Computed values

We ran r²SCAN on SrAl2Ga2 [P-3m1] and found that its electronic DOS in a window of about ±0.2 eV centered on the Fermi energy is 0.501 states/eV per atom. We ran AM05 on Cd2BiCl [R-3m] and found that its electronic DOS in a window of about ±0.2 eV centered on the Fermi energy is 0.316 states/eV per atom and its mean Fermi speed is 7.203 10⁵ m/s. When LiCu4PAs2 [P4/mmm] (at 4 GPa) is calculated with GGA-PBEsol, the electronic DOS in a window of about ±0.2 eV centered on the Fermi energy is 0.454 states/eV per atom. When PtPdNi2Si4 [Pm] is calculated with GGA-PBE, the electronic DOS in a window of about ±0.2 eV centered on the Fermi energy is 0.300 states/eV per atom. We ran GGA-PBEsol on Pb3Ge5 [P3m1] (on the lattice of Sn3Ge5) and found that its electronic DOS in a window of about ±0.2 eV centered on the Fermi energy is 0.146 states/eV per atom. We ran LAK on Zn4OsN4 [P-43m] and found that its electronic DOS in a window of about ±0.2 eV centered on the Fermi energy is 0.336 states/eV per atom. When bismuth monotelluride [R-3m] (-1% biaxial strain in the (0001) plane) is calculated with vdW-DF-cx, the electronic DOS in a window of about ±0.2 eV centered on the Fermi energy is 0.650 states/eV per atom, the energy relative to the unstrained structure is 1.073 meV per atom and the average in-plane stress (tensile positive) is -0.509 GPa. When C2Si3 [Cm] is calculated with GGA-PBEsol, the electronic DOS in a window of about ±0.2 eV centered on the Fermi energy is 0.129 states/eV per atom. We ran optB86b-vdW on ThTc2Si2 [I4/mmm] (-0.8% biaxial strain in the (001) plane) and found that its electronic DOS in a window of about ±0.2 eV centered on the Fermi energy is 0.993 states/eV per atom, its energy relative to the unstrained structure is 0.715 meV per atom and its average in-plane stress (tensile positive) is -0.997 GPa. We ran GGA-PBEsol on Hf2Zr [P-3m1] (at 1 GPa) and found that its electronic DOS in a window of about ±0.2 eV centered on the Fermi energy is 0.863 states/eV per atom. When Sn2Al5 [I4/mmm] is calculated with GGA-PBEsol, the electronic DOS in a window of about ±0.2 eV centered on the Fermi energy is 0.440 states/eV per atom. When ScBSb2 [Pmma] (on the lattice of AlBSb2) is calculated with r²SCAN+rVV10, the electronic DOS in a window of about ±0.2 eV centered on the Fermi energy is 0.431 states/eV per atom. When ReRu [P3m1] is calculated with r²SCAN, the electronic DOS in a window of about ±0.2 eV centered on the Fermi energy is 0.704 states/eV per atom. When WC-type tantalum mononitride (+1.5% biaxial strain in the (0001) plane) is calculated with GGA-PBE, the electronic DOS in a window of about ±0.2 eV centered on the Fermi energy is 0.036 states/eV per atom, the energy relative to the unstrained structure is 11.62 meV per atom and the average in-plane stress (tensile positive) is 11.07 GPa. When Fe3AuZn2 [P-3m1] is calculated with DFT-LDA, the electronic DOS in a window of about ±0.2 eV centered on the Fermi energy is 0.680 states/eV per atom, the electron spin polarization in an energy window around EF is -40.87 % and the maximum spin magnetic moment on a single atom is 2.324 μ_B. We ran r²SCAN+rVV10 on In3GaSe4 [Cmmm] (+3% uniaxial strain along [001], other dimensions held) and found that its electronic DOS in a window of about ±0.2 eV centered on the Fermi energy is 0.353 states/eV per atom.